Within transition-state theory on HSE06-D3(BJ)//r²SCAN+rVV10, the etch step (*O)2SiF(OH) + HF(g) → (*O)2SiF2 + H2O(g) (HF replacing OH) on amorphous SiO2 surface bearing 4.1 OH per square nanometre (at a site where one Si atom starts bonded to F at 1.59, O at 1.59, O at 1.61, O at 1.63 Å, 1.45 nm² cell) (remark: r2SCAN+rVV10 missed its lab check on barriers; one patch of a glass that a learned potential made; one site of one small amorphous model; the reference surface relaxed to a lower form; the surface is metastable, as it has a lower form) is found to have a log10 of the reaction rate per free site (s⁻¹) from the gas at 1 Torr and 25 °C of -6.1, a log10 of the reaction rate per free site (s⁻¹) from the gas at 1 Torr and 250 °C of -2.6, a log10 of the reaction rate per free site (s⁻¹) from the gas at 1 Torr and 600 °C of -0.6, a log10 of the surface reaction rate constant in s⁻¹ at 25 °C, from the adsorbed state of -3.0, a log10 of the surface reaction rate constant in s⁻¹ at 250 °C, from the adsorbed state of 3.4 and a log10 of the surface reaction rate constant in s⁻¹ at 600 °C, from the adsorbed state of 6.7. The etch step Cl2(g) → Cl (held as an anion, near the surface but with no covalent bond to it) + Cl (on a further Si and a further Si), with the surface's Si-Si parted (the first reaction of Cl2 near the Si-Si back bond of (*Si)2SiCl2; once the site has reacted with 1 HCl) on dimer-reconstructed Si(100)-(2×1) surface with each dimer atom capped by one H (1.18 nm² cell) was studied in transition-state theory on r²SCAN+rVV10 (remark: this method missed its lab check on barriers; a lower path may exist; another bond may react more easily), where its log10 of the reaction rate per free site (s⁻¹) from the gas at 1 Torr and 25 °C equals -0.6, its log10 of the reaction rate per free site (s⁻¹) from the gas at 1 Torr and 250 °C equals 0.6, its log10 of the reaction rate per free site (s⁻¹) from the gas at 1 Torr and 600 °C equals 1.4, its log10 of the surface reaction rate constant in s⁻¹ at 25 °C, from the adsorbed state equals 5.0, its log10 of the surface reaction rate constant in s⁻¹ at 250 °C, from the adsorbed state equals 7.8 and its log10 of the surface reaction rate constant in s⁻¹ at 600 °C, from the adsorbed state equals 9.3.